Calculated properties

According to DFT-PBEsol, a Ti-on-Sc substitution (TiSc) in NiAs-type ScTe (P6₃/mmc) (sublattice concentration 1/18) has a substitution energy of 1.2 eV. According to DFT (LDA), a P-on-S substitution (PS) (site 2 of 2) in ZnIn₂S₂Se₂ (P1) (sublattice concentration 1/10) (remark: doubtful: it includes the strain energy of another functional's geometry) has a substitution energy of 2.3 eV. According to optPBE-vdW, Li substituting for Zn in PbZn3S4 (P-43m) (1 in 12) (remark: doubtful: it includes the strain energy of another functional's geometry) has a substitution energy of -1.0 eV. According to PET-OMat-S (machine-learned potential), a Zn-on-Cd substitution (ZnCd) (site 6 of 7) in MgCd₇SSe₇ (P3m1) (sublattice concentration 1/21) has a substitution energy of -0.1 eV. According to r²SCAN+rVV10, a N-on-O substitution (NO) (next to 2 Ge) in Ba₂CuGe₂O₇ (P-42₁m) (sublattice concentration 1/28) has a substitution energy of 4.8 eV. At the DFT-PBEsol level, a Fe-on-Ga substitution (FeGa) (site 4 of 6) in Ga₆N₃As₂Sb (Cm) (sublattice concentration 1/18) shows a substitution energy of 0.7 eV. According to hybrid DFT (HSE06), a Eu-on-La substitution (EuLa) in NaLaS₂O₈ (P-1) (sublattice concentration 1/4) has a substitution energy of 2.1 eV. At the DFT (r2SCAN) level, an As-on-N substitution (AsN) (site 2 of 5) in Hf₃ZrTiN₅ (R3m) (sublattice concentration 1/20) (remark: doubtful) shows a substitution energy of 5.3 eV. According to r²SCAN+rVV10, an Ir-on-Ru substitution (IrRu) (next to 1 Ag, 7 Al, 2 Co and 4 Ru) in Ru₃CoAgAl₅ (Cm) (sublattice concentration 1/9) (remark: doubtful: it includes the strain energy of another functional's geometry) has a substitution energy of -0.3 eV. At the PET-MAD-S 1.6 (machine-learned potential) level, a Sc-on-Hf substitution (ScHf) in HfNbWC₃ (P3m1) (sublattice concentration 1/4) (remark: doubtful: the cells may differ in a second way, such as a distortion that only some of them made, so their differences needn't come from the stated change) shows a substitution energy of 0.0 eV. At the DFT (r2SCAN) level, a Ni-on-Pd substitution (NiPd) (site 3 of 3) in Pt₃Pd₅ (R-3m) (sublattice concentration 1/20) (remark: doubtful: the cells may be in different spin or electronic states, so their differences needn't come from the stated change) shows a substitution energy of -0.3 eV. According to DFT-PBEsol, Ta substituting for Mo in A15 Mo3Ge (Pm-3n) (1 in 24) has a substitution energy of -0.3 eV. At the rMS-RPBEl level, a Sb-on-Mg substitution (SbMg) (12-fold site) in MgB₇ (C2/m) (sublattice concentration 1/8) (remark: doubtful: it includes the strain energy of another functional's geometry) shows a substitution energy of 6.5 eV. According to hybrid DFT (HSE06), an Au-on-Ge substitution (AuGe) in Cu₂GeS₃ (Imm2) (sublattice concentration 1/5) (remark: doubtful: it includes the strain energy of another functional's geometry) has a substitution energy of 2.6 eV. According to hybrid DFT (HSE06), V substituting for W in WTi3C4 (I4/mmm) (1 in 4) (remark: doubtful: it includes the strain energy of another functional's geometry) has a substitution energy of -0.6 eV. According to DFT (r2SCAN), Gd substituting for Sr in SrCuO2 (Cmcm) (1 in 8) (remark: doubtful: it includes the strain energy of another functional's geometry) has a substitution energy of -1.7 eV. According to DFT (r2SCAN), a Bi-on-Hf substitution (BiHf) (15-fold site) in Hf₃AlN (Cmcm) (sublattice concentration 1/18) has a substitution energy of 3.4 eV. At the DFT-PBEsol level, a N-on-O substitution (NO) (site 2 of 3) in BaSrRhO₃ (C2/m) (sublattice concentration 1/18) shows a substitution energy of 4.2 eV. According to hybrid DFT (HSE06), a La-on-Ba substitution (LaBa) (site 3 of 4) in Ba₇In₃O₂ (P2/m) (sublattice concentration 1/14) has a substitution energy of -0.5 eV. At the rev-vdW-DF2 level, a Se-on-Te substitution (SeTe) (site 1 of 4) in TiMoTe₄ (P-3m1) (sublattice concentration 1/24) shows a substitution energy of -0.7 eV. At the DFT-PBEsol level, a Bi-on-Hf substitution (BiHf) (site 3 of 3) in Hf₅TiN₆ (P-6m2) (sublattice concentration 1/20) shows a substitution energy of 7.1 eV. According to vdW-DF-cx, Ge substituting for As (site 2 of 2) in In6PAs2Sb3 (P3m1) (1 in 6) (remark: doubtful: it includes the strain energy of another functional's geometry) has a substitution energy of 0.8 eV. At the DFT-PBEsol level, Se substituting for Te in Sc2AsTe (R-3m) (1 in 7) shows a substitution energy of -0.8 eV. According to PET-OMat-S (machine-learned potential), a Cl-on-Se substitution (ClSe) in K₂Sc₂Bi₂Se (I4/mmm) (sublattice concentration 1/5) has a substitution energy of -0.1 eV.